compound, symmetry, functional, enthalpy of formation [eV atom⁻¹]
Al5BAs6, P3m1, MACE-MPA-0 (machine-learned potential), -0.3